DFT results

1. Ca4AlGa3O10 in C2: PBEsol (remark: doubtful) directional harmonic mean hole mass ⟨1/m_h*⟩⁻¹ 1.313 m_e
2. SnGe8Si in R3m: PBEsol (remark: doubtful: it relaxed to a cell whose proportions differ from the given one's by over 8%) average DOS within approximately ±0.4 eV of the Fermi level 0.071 states/eV per atom
3. HfSnS3Te in Cm, neutral Sn-on-S antisite defect (site 2 of 6), 24-atom cell, from the pure elements: r2SCAN+D3(BJ) formation energy E_f 1.79 eV
4. HfTi2Sb, thin (001)-oriented layer, about 8 Å thick (on the ordered crystal's own axes), with Ta for the outermost Ti: r2SCAN electron work function 4.33 eV
5. Ag2SiTe3 in P21/c: PBEsol Hill-averaged shear modulus G_H 13.04 GPa, modulus of elasticity (Hill average) 34.63 GPa, ν (Hill average) 0.327, v_L (polycrystal) 2.857 km/s, shear sound speed (polycrystalline) 1.448 km/s
6. SrGe2As2, neutral missing As atom in a sheet, 35-atom cell, from the pure elements: PBEsol formation energy E_f 2.28 eV
7. Ti6MoCu in I4/mmm: LDA (remark: doubtful: it includes the strain energy of another functional's geometry) ΔE_f -0.05 eV/atom
8. VPd8 in I4/mmm, Au substituting for Pd (next to 10 Pd and 2 V), 1 in 24: MS-B86bl average DOS within approximately ±0.4 eV of the Fermi level 1.000 states/eV per atom